1. ZrNbF6 (Fm-3m): RPA@r2SCAN (remark: doubtful: a missing or small moment may come from starting with too little spin, or none) formation energy -3.04 eV/atom
2. SiC2N4 (Pn-3m, cubic): DSH (remark: doubtful: the step to a band edge, which was taken from another method's bands, may not hold here) calculated band gap 7.40 eV
3. CaAlCl6 (Fm-3m, cubic): r2SCAN+D4 (remark: doubtful: it includes the strain energy of another functional's geometry) formation energy -1.73 eV/atom
4. Pb2CdSn2S5 (R-3m, rhombohedral), -0.5% equibiaxial strain in (0001): DFT (PBEsol) volume 23.5 Å³/atom
5. ordered Ca2Sn0.5Ge0.5Te3 (C2/m, monoclinic): DFT (PBEsol) calculated band gap 1.06 eV
6. HfFeIr2 (P4/mmm, tetragonal): r2SCAN+SOC magnetic moment 0.67 μB/atom
7. XeF2 (I4/mmm), +0.75% uniaxial strain along [001]: r2SCAN+rVV10 hole mass (harmonic mean over directions) 1.877 m_e
8. Zr2W3Ni (C2, monoclinic), at p = 8 GPa: HSEsol calculated band gap 0.00 eV
9. 2H-SnS2 (P-3m1, trigonal), applied [1-100]–[11-20] shear of +3.6%: r2SCAN0 calculated smallest direct gap 3.710 eV [observed: unstrained SnS2 (CdI2 type, P-3m1): smallest direct gap 2.88 eV (single crystal, forbidden direct transitions, optical absorption)]
10. Pb2GeMgTe4 (Cmmm), at 2 GPa: HSE06 hybrid DFT (remark: doubtful: the gap is so narrow that the bands may be crossed or inverted) calculated smallest direct gap 0.933 eV
11. Sn2C3Si3 (Amm2, orthorhombic): r2SCAN meta-GGA volume 15.2 Å³/atom
12. C10H6Br2AgI4N2 (P-1, triclinic): r2SCAN meta-GGA (remark: doubtful: it includes the strain energy of another functional's geometry) formation energy -0.01 eV/atom
13. Sr2ZrPd3Sb4 (P-4m2, tetragonal): DFT (PBEsol) volume 23.9 Å³/atom
14. CSe2 (Cmce): r2SCAN+D3(BJ) density 3.262 g/cm³, mean distance to the nearest neighbour 1.696 Å, lattice constant a 6.635 Å, lattice constant b 5.844 Å, lattice constant c 8.925 Å, mean distance from the Se site to its first shell of neighbours 1.696 Å
15. Ca2AuCu4As3 (P-4m2), +2.4% biaxial strain in the (001) plane: LAK density of states within about 0.2 eV of the Fermi level 0.271 states/eV per atom
16. Cd2Hg2S2SeTe (Amm2): r2SCAN meta-GGA calculated band gap 0.00 eV
17. Sc2MnCdC (P4/mmm): PET-OMat-S (machine-learned potential) (remark: not the ground state) volume 16.1 Å³/atom
18. Ru3B2 (Imma): MACE-MPA-0 (machine-learned potential) volume 11.5 Å³/atom
19. Fe6CN2 (P-31m), at 15 GPa: PBEsol+DMFT largest lasting moment of a d shell in the paramagnet 0.747 μB, largest instantaneous moment of a d shell 1.928 μB, mass enhancement of the quasiparticles 2.058
20. Li2RuO3 (C2/m), C2 order with 50% unlike pairs: r2SCAN meta-GGA formation energy -1.74 eV/atom
21. BePb3Te3S (R3m, rhombohedral): DFT-LDA hole mass (harmonic mean over directions) 0.352 m_e
22. Ti7Fe4Co2 (C2/m): EAM (force field) volume 14.4 Å³/atom
23. Fe3Ni (P6_3/mmc, hexagonal), at p = 8 GPa: CHGNet 0.3.0 (machine-learned potential) volume 10.1 Å³/atom
24. Y4Ag2ZnGa (R-3m, rhombohedral): HSE06 hybrid DFT volume 23.8 Å³/atom